DFT results

Calculations on a surface Mo atom (bonded to H and 10 Mo, and to Si of the adsorbate; level with the adsorbate-free surface's top heavy atom; one of 2 alike) beside intact adsorbed SiH3(NEt2) on clean Mo(110) (coverage 0.89 per nm²) with r2SCAN+rVV10 (remark: at best metastable, as a reacted form is lower) yield a d(Mo–H) of 1.82 Å, a shortest Mo–Mo bond of 2.71 Å, a longest Mo–Mo bond length of 3.16 Å and a length of the Mo-Si bond to the adsorbed species of 2.54 Å.